Formula; Space group; Method; Static dielectric constant
Be2 S1 Te1; I4̄2d, No. 122; r²SCAN; 8.1